Simulation summary

- O vacancy in the vicinity of the a-SiO2/a-Al2O3 interface, 1.2 Å into the amorphous Al2O3 from interface 1, total charge +2, reaction: H in the O vacancy + H on a nearby anion → the vacancy + H2: r²SCAN (remark: one path at one site in one model; an end point may not be fully relaxed; more than one step, with one saddle converged; the reactants have a lower arrangement; not checked against measurements) forward reaction barrier 0.53 eV
- O vacancy in the interfacial region between Al2O3 and the Ga-terminated GaAs(001) substrate, 0.1 Å into the amorphous Al2O3 from interface 1, the upper cation-terminated (001) face of GaAs against Al2O3, total charge +1, reaction: H in the O vacancy → the vacancy + H on a nearby anion: HSE (remark: one path at one site in one model; not checked against measurements) forward reaction barrier 1.44 eV
- O vacancy in the vicinity of the a-InGaZnO4/a-SiO2 interface, 5.9 Å into the amorphous SiO2 from interface 2, total charge 0, reaction: Si-Si + a free H atom → Si• + H-Si, or a bridge of H: r²SCAN+rVV10 (remark: one path at one site in one model; the start is hardly a minimum; not checked against measurements) forward reaction barrier 0.01 eV
- a Si dangling bond (backed by one Ge, one O and one Si) near the interface of SiO2 on Si0.5Ge0.5(001) strained to Si, 0.7 Å into the Si0.5Ge0.5 from interface 2, total charge +1, reaction: among the atoms of Si-H + H on an anion, a step that breaks O-H and forms H-H: HISS (remark: one path at one site in one model; a more direct path may be much lower; the H2 is bound to the site; the same calculation in HSE06 missed its lab check) forward reaction barrier 0.27 eV, reverse activation energy 0.08 eV
- non-defect O atom near the interface of a-InGaZn4O7 with an a-HfO2 overlayer, 1.8 Å into the amorphous HfO2 from interface 2, total charge +1, reaction: O-H → H on another O, sought towards the channel's middle: HSE (remark: one path at one site in one model; not checked against measurements) forward reaction barrier 0.80 eV, reverse activation energy 0.20 eV, ΔE_rxn 0.59 eV
- Si DB with Si_2O backbonding near the SiO2/Si(001) interface, 1.2 Å into the Si from interface 1, total charge 0, reaction: Si• + NH3 → Si-NH2 + H: HISS (remark: one path at one site in one model; the released atom ends up bonded, not free; an end point may not be fully relaxed; more than one step, with one saddle converged; not checked against measurements) forward reaction barrier 0.39 eV
- N DB with three Ga back bonds near the Al2O3/(0001) GaN interface, 1.1 Å into the GaN from interface 2, the N face, (000-1), of GaN against Al2O3, total charge 0, reaction: among the atoms of N• + H2, a step that breaks N-H and forms N-H: LC-ωPBE (remark: one path at one site in one model; a more direct path may be much lower; the dangling bond's spin starts on another atom; not checked against measurements) forward reaction barrier 0.66 eV, reverse activation energy 0.66 eV
- near-interface N dangling bond back-bonded to two Si and one Ga for Si3N4 on polar GaN faces, 1.1 Å into the amorphous Si3N4 from interface 1, the Ga face, (0001), of GaN against Si3N4, total charge 0, reaction: N• + H2 → N-H + H: HSE (remark: one path at one site in one model; the released atom ends up bonded, not free; an end point may not be fully relaxed; more than one step, with one saddle converged; not checked against measurements) forward reaction barrier 0.19 eV
- a Si dangling bond (backed by two N and one O) near the interface of Si2N2O on Si(001), 3.4 Å into the amorphous Si2N2O from interface 2, total charge 0, reaction: Si• + H2 → Si-H + H: r²SCAN (remark: one path at one site in one model; the released atom ends up bonded, not free; not checked against measurements) forward reaction barrier 0.79 eV
- non-defect O atom near the interface of a-In3GaZn2O8 with an a-Al2O3 overlayer, 0.6 Å into the amorphous In3GaZn2O8 from interface 2, total charge +1, reaction: O-H → H on another O, sought towards the channel's middle: HISS (remark: one path at one site in one model; not checked against measurements) forward reaction barrier 0.34 eV, reverse activation energy 0.73 eV, ΔE_rxn -0.40 eV
- •Si≡Si_2O defect in the near-interface region of HfO2/SiO2 on (001)-oriented Si (structural model 2), 0.5 Å into the Si from interface 4, the lower (001) face of Si against SiO2, total charge 0, reaction: Si• + H2 → Si-H + H: r²SCAN+rVV10 (remark: one path at one site in one model; the released atom ends up bonded, not free; the same calculation in HSE06 missed its lab check) forward reaction barrier 0.88 eV, reverse activation energy 1.10 eV, ΔE_rxn -0.23 eV
- near-interface Si dangling bond with three N back-bonds at Si3N4 on both polar faces of Al0.25Ga0.75N, 5.1 Å into the amorphous Si3N4 from interface 2, the N face, (000-1), of Al0.25Ga0.75N against Si3N4, total charge 0, reaction: Si-H + H′2 → Si-H′ + HH′: r²SCAN (remark: one path at one site in one model; not checked against measurements) forward reaction barrier 2.28 eV